With r²SCAN, we obtain for an O atom (bonded to 4 In; 3.36 Å from the defect) at interstitial H (charge -1; as H on metal; nearest metals Zn at 1.7 Å, In at 2.2 Å, In at 2.2 Å, Ga at 2.9 Å and In at 3.3 Å) in low-density non-crystalline InGaZnO$_4$ (mass density 4.75 g/cm³) (remark: such values missed their lab check; a learned potential made the glass; usually not the lowest form at this charge; includes a lasting rearrangement of the glass) a ¹⁷O NMR quadrupolar coupling parameter C_Q of 3.74 MHz and an asymmetry parameter of the nuclear quadrupole interaction of 0.40.